* RuTi (space group Pm-3m), vacancy-mediated Ga diffusion, substitutional on the Ti site, paired with V_Ti: r²SCAN (remark: not checked against measurements; an upper bound; activation energies built on it missed their lab check) migration barrier (in all three dimensions) 2.68 eV, top of the highest hop in which the guest moves (above the lowest guest-vacancy pair) 1.97 eV
* HfZrO4 (space group Pc), Sr on Hf's site next to W on Hf's site, polar orthorhombic phase, Hf and Zr in alternate (001) planes, charge -2, spin 1, about C1 symmetry, nucleus: Hf with 7 O at 2.04 to 2.25 Å, 3.49 Å from the atom with the most spin: HSE06 (remark: hardly checked against measurements for such a metal; the isotropic part lacks core polarization) isotropic ¹⁷⁷Hf hyperfine coupling a 6.79 MHz, axial ¹⁷⁷Hf hyperfine coupling b (A∥ = a + 2b) 0.35 MHz
* zincblende AsGa (space group F-43m), Co_Ga center, charge -1, spin 3/2, about Td symmetry, nucleus: Co with 4 As at 2.42 Å, part of the defect and with the most spin: r2SCAN on HSE06 geometries (remark: not checked against measurements) quadrupole coupling eQVzz/h of ⁵⁹Co 0.00 MHz
* the sublimation Al2(C5H10N)2(Me)4(s) → Al2(C5H10N)2(Me)4(g) (C5H10N has SMILES [NH-]C1CCCC1), molecular crystal, space group P41212, 4 formula units per primitive cell: rev-vdW-DF2 (remark: this method missed its lab check on differences between like compounds; probably too high, as the crystal has no thermal expansion or disorder) sublimation entropy at 298 K and 1 bar 246 J/(mol K)
* gaseous SiF2(NCO), name: difluoro(isocyanato)silicon: binary-encounter-Bethe (BEB) theory on G0W0 levels//ωB97X-D3(BJ) (remark: not checked against measurements) electron-impact ionization rate coefficient (Maxwellian electrons, kT = 2 eV) 9.1e-17 m³/s, electron-impact ionization rate coefficient (Maxwellian electrons, kT = 3 eV) 8.9e-16 m³/s, electron-impact ionization rate coefficient (Maxwellian electrons, kT = 5 eV) 7.2e-15 m³/s, electron-impact ionization rate coefficient (Maxwellian electrons, kT = 10 eV) 4.6e-14 m³/s
* cleavage of BH3* into BH2* and H* on the (111) face of iridium predosed with 2.5 Me-amd per square nanometre, 1.61 nm² cell, Me-amd: N,N'-dimethylacetamidinate: optB88-vdW//rev-vdW-DF2 (remark: the same calculation in rev-vdW-DF2 missed its lab check on clean surfaces' barriers; no saddle was found on the path; the clean surface's cell may differ in width; the clean surface's value is doubtful; further bonds break past the saddle; the top lies below the separated reactants or products) energy of the proposed path's top less that on the clean surface, both relative to the gas 0.12 eV
* non-crystalline In-Ga oxide of metal composition In:Ga = 1:2, O atom (bonded to 1 In and 2 Ga; 3.29 Å from the defect) at interstitial H (charge -1; as a hydroxyl; nearest metals Ga at 2.4 Å, Ga at 2.4 Å, Ga at 2.5 Å, Ga at 2.7 Å and In at 2.9 Å): r²SCAN (remark: such values missed their lab check; a learned potential made the glass; metals trap two of the electrons, and in HSE06 such forms are almost never as stable as charge +1; includes a lasting rearrangement of the glass) quadrupole coupling C_Q of ¹⁷O 4.58 MHz, field-gradient asymmetry η 0.17
* non-crystalline Ga-Zn oxide of metal composition Ga:Zn = 1:5, Zn atom (bonded to 4 O; 3.54 Å from the defect) at interstitial H (charge -1; as a hydroxyl; nearest metals Zn at 2.4 Å, Zn at 2.6 Å, Zn at 2.7 Å, Zn at 2.7 Å and Zn at 2.7 Å): r²SCAN (remark: not checked against measurements; a learned potential made the glass; metals trap two of the electrons, and in HSE06 such forms are almost never as stable as charge +1; includes a lasting rearrangement of the glass; without the cell's charged background, about 0.2 eV higher per unit of positive charge; with the core hole its sign may differ) initial-state Zn 1s binding-energy shift (relative to its element's mean in the defect-free film) 0.19 eV, initial-state Zn 1s binding-energy shift (relative to the same atom without the defect) -0.03 eV
* interstitial H in amorphous In-W-O with an In/W atomic ratio of 5/1, independent structural model 3 with 165 atoms: DD-PBE0 (remark: a learned potential made the glass; the activation energy is too high, to judge by measurements on In-Ga-Zn oxides) long-range migration barrier from the deepest site (charge +1) 1.24 eV
* protolytic elimination of HCl from WCl5 + CH3CH2OH to form W(CH3CH2O)Cl4 in the gas phase: PW6B95-D3(BJ)//ωB97X-D3(BJ) (remark: the same calculation in ωB97M-V missed its lab check on activation energies; strong spin-orbit coupling is left out) activation enthalpy at 298 K (from separated reactants, doublet path) -12.1 kJ/mol
* m-O2Zr, Ga_Zr center, total spin moment of 1 μB in the 0 charge state and 0 μB in the -1 charge state: DD-r2SCAN (remark: the same atoms are lower as another defect) mass-weighted displacement ΔQ between the charge states (0/-1) 3.22 amu^½ Å, largest displacement of an atom between the charge states (0/-1) 0.26 Å
* β-Si3N4(0001) with 6.0 NH2 and 6.0 NH per nm², band of the antisymmetric C-H stretch of CH3 bonded to O (4 modes per cell) at the reacting site after the step N-H* + SiPh(OMe)3 → N-SiPh(OMe)2* + MeOH, 1.5 nm² cell: rev-vdW-DF2 (remark: such values missed their lab check in r2SCAN+rVV10; the product may have lower forms) harmonic wavenumber (intensity-weighted mean) 2983 cm-1
* hexagonal La2O3(0001) dosed from the pristine state to 5.8 adsorbed HF per nm², in-plane supercell area: 1.20 nm2: r2SCAN+rVV10 (remark: a rebuilt layer, which a real surface needn't reach; from a provisional projection) mean F-La ICOHP (added F bonded to 4 La, with at least one of those over 0.6 Å above it) -2.33 eV, mean F-La bond order ICOBI (added F bonded to 4 La, with at least one of those over 0.6 Å above it) 0.24
* scission of the Sn-O linkage in Sn(OH)3-OIn(OH)2(H2O), a cluster model for an oxide containing In, Ga, Zn or Sn such as IGZO or ITO, by H3PO4 in water, 3 further explicit waters, etchant at 1 mol/L, a second alternative to the lowest path found, a path on which the metal first binds the new group: PBE0-D3(BJ)/SMD//B3LYP-D4 (remark: this method missed its lab check; rough, as a constrained structure stands in for a saddle; the metal has fewer neighbors than in many solids, so may react far more easily than its film; the metal may hold too few waters; ωB97M-V's barriers on metals are below measured ones; forms with a further bridge, which can be much lower, were left out) Gibbs energy barrier at 25 °C (largest rise from the reactants or any minimum reached first) 58.7 kJ/mol
* Si2Cl6 adsorbed on Si-terminated CoSi2(111) precovered with 3.4 acac per nm², 1.49 nm² cell, acac: acetylacetonate: optB88-vdW//rev-vdW-DF2 (remark: the same calculation in rev-vdW-DF2 missed its lab check on clean surfaces; the surface itself rearranges; the layer rearranges into a lower form than its reference; the layer has a lower arrangement that the search missed) adsorption energy (negative if bound) -0.65 eV
* Al2Cu (space group I4/mcm), freestanding (101) thin film (t = 1.12 nm), 18 atomic planes, both sides ending in Al 0.34 Å above the adjacent Cu plane as cut, ordered O overlayer adsorbed on the upper side at 4.3 atoms nm⁻², current in the [1-1-1] direction at 300 K: RPBE on rescaled r2SCAN geometries (remark: not checked against measurements) ballistic conductance per width (Fermi level shifted by -0.2 eV) 7.01 G₀/nm, ballistic conductance per width (Fermi level shifted by -0.1 eV) 6.83 G₀/nm, ballistic conductance per width (Fermi level shifted by +0.1 eV) 6.78 G₀/nm, ballistic conductance per width (Fermi level shifted by +0.2 eV) 6.31 G₀/nm